ScAlF6 [P312]; DD-r2SCANH; excess of the least direct gap over the band gap by DD-r2SCANH: 0.04 eV
Tl$_2$PdAs$_4$Se$_8$ [P-1, #2]; r2SCAN+rVV10; formation energy: -0.2 eV/atom
zinc oxide [F-43m, #216], temperature: 300; Boltzmann equation in r2SCAN; mean lattice thermal conductivity in r2SCAN at 300 K: 53.0 W/(m K); lattice thermal conductivity in its worst direction at 300 K by the Boltzmann equation in r2SCAN: 53.00 W/(m K); ratio of the best direction's lattice thermal conductivity to the worst's at 300 K by the Boltzmann equation in r2SCAN: 1.00; mean width of the phonons, as a share of their frequency, at 300 K by the Boltzmann equation in r2SCAN: 0.72 %; share of the lattice thermal conductivity that is tunnelling between modes at 300 K by the Boltzmann equation in r2SCAN: 0.50 % [measured: ZnO (wurtzite, P63mc): thermal conductivity = 0.54 W/(cm K) (approximate value)]
Re$_2$OsIr [P-6m2, #187]; DFT (r2SCAN); magnetic moment: 0.0 μB/atom
scheelite-type sodium perrhenate; HSEsol; magnetic moment: 0.0 μB/atom
Sr$_3$SbO [Pm-3m, #221]; r2SCAN+rVV10; volume: 26 Å³/atom
Co$_3$Ge [Fm-3m, #225]; DFT (r2SCAN); shear modulus: 82 GPa; Young's modulus: 215 GPa
AlZrV2O6 [R3]; DFT (r2SCAN); formation energy: -3.0 eV/atom
La$_2$BeO$_4$ [Pnma, #62]; PBE0; band gap by PBE0: 5.08 eV
boron oxide [Cmcm, #63]; DFT (r2SCAN); density: 2.32 g/cm³; energy above competing phases: 35 meV/atom; cohesive energy: 6.69 eV/atom [measured: B2O3 (amorphous): density = 1.84 g/cm³ (293 K); B2O3 (phase not stated): cohesive energy = 3145.7 kJ/mol (298 K, standard enthalpy of atomisation)]
Sc$_3$B$_3$N [P-3m1, #164], non-spin-polarized; DFT (r2SCAN); density: 3.74 g/cm³; cohesive energy: 6.23 eV/atom; states at Fermi level: 0.299 per eV per atom
PdSi$_3$P$_4$ [I-42m, #121]; r2SCAN+rVV10; shear modulus: 57 GPa; Young's modulus: 146 GPa
Zr$_2$Si$_3$ [Pmmn, #59], (010) face; DFT (r2SCAN); work function: 4.0 eV
CaAlTiN$_3$ [Cc, #9]; DFT (PBEsol); formation energy: -1.5 eV/atom
palladium dioxide [Pnma, #62]; r2SCAN+rVV10; formation energy: -0.5 eV/atom
Zn2AlSbS2 [Cmc21]; DFT (r2SCAN); bulk modulus: 64 GPa